First-principles data

compound; symmetry; functional; absorption cross section per unit volume of a small sphere in water from 400 to 700 nm [μm²/μm³]; absorption cross section per unit volume of a small sphere in water from 700 to 1350 nm [μm²/μm³]
NdPt2Ge2; I4/mmm; r2SCAN; 22; 6.4
Ba₂Pd₄InGa₃; P4̄m2, tetragonal; r2SCAN; 32; 4.4
Y₂AgSe; Cmcm, orthorhombic; r2SCAN; 33; 7.1
ZrRh4Zn3; P4/mmm; r2SCAN; 12; 5.7
AgIn₃; Pm3̄m, cubic; r2SCAN; 8.3; 2.3
Sc₃WB₇; Cmcm, orthorhombic; r2SCAN; 13; 6.0
FeRhAl₂; P4/mmm, tetragonal; r2SCAN; 17; 4.0
La₆Ga₅Al; Immm, orthorhombic; r2SCAN; 15; 3.2
Ti4Fe3Cu; P4/mmm; r2SCAN; 11; 5.3
Sr₂PtGe; P2₁/m, monoclinic; r2SCAN; 20; 5.8
Ca₄Cd₃In; I4/mmm, tetragonal; r2SCAN; 29; 8.4
Y₂PS; P4/mmm, tetragonal; r2SCAN; 13; 28
ZrCu₄In; F4̄3m, cubic; r2SCAN; 16; 2.2
Sr₂Pd₆GaP; R3̄m, rhombohedral; r2SCAN; 19; 6.1
SrAlSn₂; P2₁/m, monoclinic; r2SCAN; 10; 6.1
Lu2Pt; Pnma; r2SCAN; 20; 7.8
Sr₂ZnIn₂; C2/m, monoclinic; r2SCAN; 21; 6.1
Ca2InSi2; P4/mbm; r2SCAN; 15; 6.7
CaYTeSe; R3m, rhombohedral; r2SCAN+rVV10; 9.3; 25
Sc₂IrPdGa₄; Amm2, orthorhombic; r2SCAN; 16; 5.9
Ni₆AlSi; P4/mmm, tetragonal; r2SCAN; 20; 4.1
CoGa₃; P4₂/mnm, tetragonal; r2SCAN; 7.1; 4.9
Nb₂PdGa₃; P6₃/mmc, hexagonal; r2SCAN; 13; 4.5
SrRh4Si4; P42/nmc; r2SCAN; 20; 7.3